Calculated properties

Compound & Symmetry & System & Functional & Remark & Result \\
\hline
cubic RuLu & Pm$\bar{3}$m, no. 221 & (111) top surface, current in that plane and perpendicular to [10-1], single crystal with fully diffuse surfaces & r²SCAN + a Boltzmann size-effect model & not checked against measurements; its bulk resistivity comes from a calculation that missed its lab check & resistivity at 295 K for a film thickness of 5 nm 16.0 uOhm cm; resistivity at 295 K for a film thickness of 10 nm 11.6 uOhm cm; resistivity at 295 K for a film thickness of 20 nm 9.18 uOhm cm \\
gaseous SnCl2(OEt) & - & name: dichloro(ethoxo)tin & ωB97X-D3(BJ) & - & Hirshfeld atomic charge of Sn 0.55 e; lowest Cl Hirshfeld atomic charge -0.19 e; most positive Hirshfeld charge on a single Cl atom -0.18 e; q$_{Hirshfeld}$(OEt) -0.17 e; net Hirshfeld spin population at the Sn site 0.56; lowest Hirshfeld spin population on a single Cl atom 0.13 \\
reaction Al(acac)(CH3)* → Al(acac)* + CH3* on Rh(211) & - & acac: acetylacetonate & r²SCAN+rVV10//rev-vdW-DF2 & this method puts whole depositions too far uphill; the slab's lower magnetic state isn't used & energy change of the surface reaction, each species adsorbed on its own -0.40 eV \\
amorphous SiO$_{2}$ surface with OH at an areal density of 4.1 nm⁻² & - & C atom (in C9H24HfN3; bonded to 3 H and N; one of 3 alike) of the adsorbed product of the step O-H* + Hf(NEtMe)4 → O-Hf(NEtMe)3* + HNEtMe, coverage 0.69 per nm² & PBEsol ΔSCF on r²SCAN+rVV10 geometries & not checked against measurements; one small patch, and a learned potential made the glass; the surface is metastable, as it has a lower form; the product may have lower forms & ΔBE(C 1s) relative to C bonded to 3 H and 1 N in Hf(NEtMe)4(g) 0.36 eV \\
a-HfO$_{2}$ slab with 6.7 surface OH per nm² & - & (benzene)(1,3-cyclohexadiene)ruthenium adsorbed, 1.19 nm² cell & transition-state theory on ωB97M-V//r²SCAN+rVV10 & not checked against measurements; one patch of a glass that a learned potential made & Arrhenius desorption activation energy of the intact molecule at 250 °C 1.28 eV; log10(k$_{des}$/s⁻¹) for molecular desorption at 150 °C 2.4; log10(k$_{des}$/s⁻¹) for molecular desorption at 250 °C 5.3; log10(k$_{des}$/s⁻¹) for molecular desorption at 350 °C 7.3; log10(k$_{des}$/s⁻¹) for molecular desorption at 450 °C 8.7 \\
gas-phase dissociation SiH3(CH2tBu) → SiH3 + CH2tBu & - & - & PBE0-D3(BJ)//ωB97X-D3(BJ) & not checked against measurements & bond cleavage energy at 0 K 3.47 eV \\
gaseous C2H5I & - & name: iodoethane & r²SCAN-D4//ωB97X-D3(BJ) & not checked against measurements & adiabatic EA (anion relaxes to weakly associated fragments) 0.97 eV; anion VDE (anion is a weakly bound complex of fragments) 2.96 eV \\
aluminum adatom on the mixed aluminum–copper-terminated (20$\bar{1}$) face of CuAl in the C2/m structure & - & top atoms shifted to the lowest form found in the cut's own cell, cell with β = 125° & r²SCAN + transition-state theory with r²SCAN vibrations & this method missed its lab check on pure metals' adatoms; this form of the face wouldn't be stable in equilibrium & lg D$_{defect}$ (D in cm²/s, 300 °C, along [0$\bar{1}$0]) -6.9; log₁₀ δD (surface mass transport, cm³/s, 100 °C, along [0$\bar{1}$0], stoichiometric) -21.1; log₁₀ δD (surface mass transport, cm³/s, 300 °C, along [0$\bar{1}$0], stoichiometric) -17.2; log₁₀ δD (surface mass transport, cm³/s, 400 °C, along [0$\bar{1}$0], stoichiometric) -16.1 \\
antipolar Pbca phase of HfO$_{2}$ with Ca substituted on 3.12% of the cation sites and 1.56% of the O sites vacant for charge compensation & - & clamped to the polar phase's (001) plane at 0% biaxial strain, in its own lowest orientation, one quasi-random Hf31CaO63 cell & PBEsol & not checked against measurements & short lattice constant of the pseudocubic cell 5.021 Å; intermediate pseudocubic lattice constant 5.056 Å; longest pseudocubic lattice constant 5.232 Å \\
gaseous SiFCl2Br⁻ & - & doublet, anion of: bromodichlorofluorosilane & ωB97X-D3(BJ) & - & zero-point energy E$_{ZP}$ 0.173 eV; ω$_{min}$ (harmonic) 83 1/cm; maximum harmonic wavenumber ν̃_max 822 1/cm \\
CH$_{3}$Cl on W(110) & - & - & rev-vdW-DF2 & - & ΔZPE_ads 0.02 eV; net atoms-in-molecules (AIM) charge of the adsorbate -0.03 e; work function shift on adsorption at 1 adsorbate per 1.14 nm² -0.74 eV; highest harmonic vibrational frequency of the adsorbate 3087 1/cm \\
rhombohedral indium gallium zinc oxide (ZnInGaO$_{4}$) & R3m, no. 160 & Mg$_\text{In}$ center, ordered model, charge -1, no free-carrier scattering, 1e20 defects/cm³ & PBEsol (partly with r²SCAN force constants) + T-matrix and Boltzmann transport & the same calculation in r2SCAN missed its lab check on dopants that give free carriers; the real, disordered material conducts heat much less well & average phonon-defect relaxation rate 1/τ at 0.5 THz, mass mismatch only 0.010 ns⁻¹; average phonon-defect relaxation rate 1/τ at 1 THz, mass mismatch only 0.15 ns⁻¹; average phonon-defect relaxation rate 1/τ at 1.5 THz, mass mismatch only 0.76 ns⁻¹; average phonon-defect relaxation rate 1/τ at 2 THz, mass mismatch only 1.5 ns⁻¹; average phonon-defect relaxation rate 1/τ at 3 THz, mass mismatch only 11 ns⁻¹; average phonon-defect relaxation rate 1/τ at 4 THz, mass mismatch only 26 ns⁻¹ \\
hydroxylated wurtzite-structure ZnO(0001) with 5.6 bridging OH per nm², following replacement of 0.9 OH per nm² with Cl & - & reaction OH(surface) + 1/2 Cl2(g) → Cl(surface) + 1/2 O2(g) + 1/2 H2(g), 1.08 nm² cell & RPBE//r²SCAN+rVV10 & not checked against measurements; a rebuilt layer, which a real surface needn't reach; the polar slab has an unscreened field & integral reaction energy at this coverage, averaged from zero coverage 0.33 eV \\
amorphous In-Zn oxide (In:Zn = 1:2) & - & Zn atom (bonded to 5 O; 2.82 Å from the defect) at interstitial H (charge -1; as H on metal; nearest metals Zn at 1.6 Å, In at 2.3 Å, In at 2.5 Å, Zn at 2.8 Å and In at 3.1 Å) & HSE06 on r²SCAN geometries & such values missed their lab check; a learned potential made the glass; the structure isn't a minimum in HSE06; usually not the lowest form at this charge; includes a lasting rearrangement of the glass & electric quadrupole interaction constant C_Q(⁶⁷Zn) 13.5 MHz \\
hexagonal NiZr$_{2}$As$_{2}$ & P6$_{3}$/mmc, no. 194 & r2SCAN structure & r²SCAN+SOC + Boltzmann transport with a constant mean free path & the same calculation in r2SCAN missed its lab check & n$_{H}$(295 K) from the magnitude of the mean Hall coefficient 0.226 ×10²² cm⁻³; Hall mobility at 295 K divided by the mean free path in nm 5.90 cm² V⁻¹ s⁻¹ \\
a-Al$_{2}$O$_{3}$ slab with 7.2 surface OH per nm² & - & reaction O-H* + MoCl5 → O-MoCl4* + HCl at a full inhibitor layer of ethanol (bound by EtOH + OH* → C2H5O* + H2O; 5.4 per nm²), less one molecule per cell,, 1.11 nm² cell & optB88-vdW//r²SCAN+rVV10 & not checked against measurements; from a constrained structure, not a true saddle; one patch of a glass that a learned potential made; the slab has a lower form & transition-state level, with the zero of energy at the separated reactants 0.74 eV; activation barrier relative to the adsorbed state 1.83 eV; inhibitor-induced shift in transition-state energy (inhibited minus uninhibited surface, each at its best site) 1.97 eV \\
amorphous ternary oxide containing indium and zinc in a mole ratio of 5 to 1 & - & Zn atom (bonded to 5 O; 3.80 Å from the defect) at an O vacancy (charge +2; the missing O was bonded to 4 In; nearest metals In at 2.1 Å, In at 2.2 Å, In at 2.4 Å, In at 2.8 Å and In at 3.6 Å) & LAK on r²SCAN geometries & such values missed their lab check; a learned potential made the glass & electric quadrupole interaction constant C_Q(⁶⁷Zn) 30.4 MHz \\
gas-phase reaction AlCl3 + H2O → AlCl2(OH) + HCl & - & - & ωB97M(2)//ωB97M-V & not checked against measurements; the saddle lies below the separated products; the reactants first form a complex; the barrier from the reactants' complex may be much higher & one-step enthalpic barrier at 298 K, measured from the isolated reactants -16.2 kJ mol⁻¹ \\
Cr single atom + 2 V_S (adjacent, both top layer) in free-standing 1H-MoS$_{2}$ monolayer & - & - & rev-vdW-DF2 on r²SCAN+rVV10 geometries & the same calculation in r2SCAN+rVV10 missed its lab check & E$_{ads}$ at the most favorable site, referenced to the isolated atom, positive for binding 2.99 eV; relative energy of the permeation transition state (reference: isolated atom) -0.53 eV; lowest-energy-site energy with respect to an adatom on the pristine monolayer -1.61 eV; ΔE$_{TS}$ for passing through the sheet (ref. adatom on pristine sheet) 0.85 eV \\
Ta & Im-3m & jump of one solute Ag atom into a neighboring Ta vacancy, 2.86 Å jump with fractional vector 0.5, 0.5, 0.5 & RPBE + a wind-force scattering model & the same calculation in r2SCAN missed its lab check; the calculated sign isn't robust; its sign is often wrong in transition metals & wind effective valence times resistivity, K, with the current parallel to the atomic jump (negative sign for a wind force along the electron flow) 37 uOhm cm \\
an isolated pair of neutral Al and Ar atoms & - & lowest electronic state found, head-on collision, by centre-of-mass energy & scalar-relativistic PBE0 & not checked against measurements & internuclear separation at closest approach for E = 1 eV 2.212 Å; internuclear separation at closest approach for E = 3 eV 1.866 Å; internuclear separation at closest approach for E = 10 eV 1.525 Å; internuclear separation at closest approach for E = 30 eV 1.242 Å; internuclear separation at closest approach for E = 100 eV 0.918 Å; internuclear separation at closest approach for E = 300 eV 0.635 Å \\
a-TiO$_{2}$ slab with 4.1 surface OH per nm² & - & HfI4 adsorbed, 1.46 nm² cell & rev-vdW-DF2//r²SCAN+rVV10 & not checked against measurements; one patch of a glass that a learned potential made & molecular ΔE$_{ads}$ (negative for binding) -1.84 eV \\
1.56 at.% In-substituted Si (Fd-3m, impurity density 7.7×10²⁰ cm⁻³) & - & periodic array of neutral dopants, at the undoped r2SCAN lattice, no spin-orbit coupling & TASK on r²SCAN geometries & not checked against measurements & v$_{doped}$/v$_{undoped}$ (band velocity at the Fermi surface, supercell folding corrected) 0.96; fraction of spectral weight remaining in the unfolded band at the Fermi surface (FS) 73 %; indium admixture in the band at the Fermi energy 10 %; replaced-atom character of the undoped band at the Fermi surface 1.6 % \\
pair of neutral Ne and Ti atoms in vacuum & - & lowest electronic state found, relative to the separate atoms & scalar-relativistic MP2 & not checked against measurements & interatomic potential energy U(r) at r = 0.125 Å 10903.8 eV; interatomic potential energy U(r) at r = 0.15 Å 7948.6 eV; interatomic potential energy U(r) at r = 0.2 Å 4571.8 eV; interatomic potential energy U(r) at r = 0.25 Å 2849.2 eV; interatomic potential energy U(r) at r = 0.3 Å 1905.0 eV; interatomic potential energy U(r) at r = 0.35 Å 1349.4 eV \\